Calculated properties

Task: estimate the r2SCAN+rVV10 result for Nb$_{3}$TiTe$_{3}$I$_{5}$ (Cm).
Answer: atomic volume 29 Å3/atom

Q: What does r2SCAN+U give for MoCs$_{2}$O$_{3}$ (Cmcm)?
A: The atomic volume is 20 Å3/atom.

Q: What does r2SCAN+rVV10 give for RuMg$_{2}$B$_{6}$ (Pbam)?
A: The atomic volume is 9 Å3/atom.

Task: estimate the r²SCAN result for copper tantalum telluride (Cu$_{3}$TaTe$_{4}$) (I$\bar{4}$c2).
Answer: atomic volume 27 Å3/atom

Task: estimate the r2SCAN+rVV10 result for BiLa$_{4}$Se$_{3}$ (Pm$\bar{3}$m).
Answer: atomic volume 30 Å3/atom

Q: What does r²SCAN give for Al$_{2}$ZnGeN$_{4}$ (Pmn2$_{1}$)?
A: The atomic volume is 11 Å3/atom.

Task: estimate the r2SCAN+U result for Mg2NiO3 (P-3m1).
Answer: atomic volume 9 Å3/atom

Task: estimate the r2SCAN+rVV10 result for InGeAsS (R3m).
Answer: atomic volume 25 Å3/atom

Task: estimate the r2SCAN+U result for CoBaTeO$_{6}$ (P312).
Answer: atomic volume 14 Å3/atom

Q: What does r²SCAN give for LiGaAl2GeAs4 (R3m)?
A: The atomic volume is 23 Å3/atom.

Task: estimate the r²SCAN result for AlY$_{3}$C$_{3}$ (Pnma).
Answer: atomic volume 16 Å3/atom

Q: What does r2SCAN+rVV10 give for Sn$_{3}$PbSe$_{4}$ (P2$_{1}$/m)?
A: The atomic volume is 28 Å3/atom.